The etch step (*Ge)(*GeH)GeF2 + HF(g) → (*Ge)GeF3 + *GeH2 (HF breaking the Ge-Ge chain bond; once the site has reacted with 1 HF) on Ge(110) surface with each topmost Ge atom bonded to one H atom (1.36 nm² cell) was studied in transition-state theory on RPBE//r2SCAN+rVV10 (remark: r2SCAN+rVV10 missed its lab check on barriers), where its log10 of the forward rate per vacant site (s⁻¹) from the gas at a reactant partial pressure of 1 Torr and 25 °C equals -21.9, its log10 of the forward rate per vacant site (s⁻¹) from the gas at a reactant partial pressure of 1 Torr and 250 °C equals -11.4, its log10 of the forward rate per vacant site (s⁻¹) from the gas at a reactant partial pressure of 1 Torr and 600 °C equals -5.7 and its log10 of the rate constant in s⁻¹ for passage from the adsorbed state through the TS at 25 °C equals -14.3.

Within transition-state theory on rev-vdW-DF2//r2SCAN+rVV10, the etch step (*Si)3Si• + CHF3(g) → (*Si)3SiF + CHF2(g) (the dangling bond taking F from CHF3) on F-terminated Si(111) with one F per top-layer Si atom (1.15 nm² cell) (remark: r2SCAN+rVV10 missed its lab check on barriers; semilocal DFT tends to lower or remove radicals' barriers) is found to have a base-10 logarithm of the forward rate per unoccupied site in s⁻¹, from the gas at 1 Torr, 25 °C of -6.4, a base-10 logarithm of the forward rate per unoccupied site in s⁻¹, from the gas at 1 Torr, 250 °C of -2.4, a base-10 logarithm of the forward rate per unoccupied site in s⁻¹, from the gas at 1 Torr, 600 °C of 0.0, a lg(k/s⁻¹) at 25 °C, reactant already adsorbed of 1.5 and a lg(k/s⁻¹) at 250 °C, reactant already adsorbed of 6.4.

Within transition-state theory on r2SCAN+rVV10, the reaction SiH2Cl2(g) → SiHCl2* + H* (dissociative adsorption) at the two atoms of one dimer (bare Si and bare Si) on adsorbate-free Si0.25Ge0.75(001)-(2×1) (2.51 nm² cell) (remark: this method missed its lab check on barriers; one random arrangement of the alloy) is found to have a log10 of the rate in s⁻¹ per unoccupied site for gas-phase reactant at 1 Torr crossing the barrier at 300 °C of 2.6, a log10 of the rate in s⁻¹ per unoccupied site for gas-phase reactant at 1 Torr crossing the barrier at 400 °C of 2.4, a log10 of the rate in s⁻¹ per unoccupied site for gas-phase reactant at 1 Torr crossing the barrier at 500 °C of 2.3, a common logarithm of the rate constant in s⁻¹ for the adsorbed reactant to cross the barrier at 300 °C of 10.5, a common logarithm of the rate constant in s⁻¹ for the adsorbed reactant to cross the barrier at 400 °C of 10.7 and a common logarithm of the rate constant in s⁻¹ for the adsorbed reactant to cross the barrier at 500 °C of 10.9.

Within transition-state theory on RPBE//r2SCAN+rVV10, the etch step (*O)2SiF2 + FNO(g) → (*O)SiF3 + *ONO (FNO breaking the Si-O back bond) on hydroxylated α-quartz SiO2(0001) (9.7 geminal silanols/nm²) (1.44 nm² cell) (remark: r2SCAN+rVV10 missed its lab check on barriers; a lower path may exist) is found to have a log10 of the forward rate per vacant site (s⁻¹) from the gas at a reactant partial pressure of 1 Torr and 25 °C of -26.2, a log10 of the forward rate per vacant site (s⁻¹) from the gas at a reactant partial pressure of 1 Torr and 250 °C of -14.8 and a log10 of the forward rate per vacant site (s⁻¹) from the gas at a reactant partial pressure of 1 Torr and 600 °C of -8.6.